Q: What does r2SCAN meta-GGA give for GeSSnTe [R3m, No. 160] (under +5.4% shear between [11-20] and [0001])?
A: The strain-induced change in total energy is 6.641 meV per atom and the stress in shear is 1.459 GPa.

Q: What does PET-MAD-S 1.6 (machine-learned potential) give for PdGeS [Pca21] (+1.5% biaxial strain in the (010) plane)?
A: The strain-induced change in total energy is 5.578 meV per atom and the mean in-plane normal stress in the tension-positive convention is 3.321 GPa.

Q: What does r2SCAN+D3(BJ) give for anti-CdCl2-type Cs2O (under biaxial strain of +1.5% in the (0001) plane)?
A: The strain-induced change in total energy is 1.103 meV per atom and the mean in-plane normal stress in the tension-positive convention is 0.373 GPa.

Task: estimate the PET-OMat-S (machine-learned potential) result for IrNi5 [C2/m] (+1.6% uniaxial strain along [001], other dimensions held).
Answer: strain-induced change in total energy 3.220 meV per atom and uniaxial normal stress (compression negative) 5.481 GPa

Task: estimate the PET-MAD-S 1.6 (machine-learned potential) result for NSnTi2 [P63/mmc, No. 194] (under biaxial strain of -2% in the (0001) plane).
Answer: strain-induced change in total energy 8.119 meV per atom and mean in-plane normal stress in the tension-positive convention -4.763 GPa

Q: What does GFN1-xTB (tight binding) give for Ge5SiSn6 [P3m1, No. 156] (under biaxial strain of -0.8% in the (0001) plane)?
A: The strain-induced change in total energy is 0.893 meV per atom and the mean in-plane normal stress in the tension-positive convention is -0.654 GPa.

Q: What does MACE-MPA-0 (machine-learned potential) give for SnS2 [Fd-3m] (+2.4% shear strain between [001] and [110])?
A: The strain-induced change in total energy is 1.453 meV per atom and the stress in shear is 0.814 GPa.

Q: What does SOGGA give for stannite Cu2CdGeSe4 [I-42m] (-3% biaxial strain in the (100) plane)?
A: The strain-induced change in total energy is 8.555 meV per atom and the mean in-plane normal stress in the tension-positive convention is -2.009 GPa.